Simulation summary

compound	symmetry	functional	result
rhombohedral ScBi2SbSe6	R3m	PBE+D3(BJ)	E_form -0.7 eV/atom
trigonal B3NP2	P3m1	DFT-LDA	m_h* (harmonic average over directions) 0.364 m_0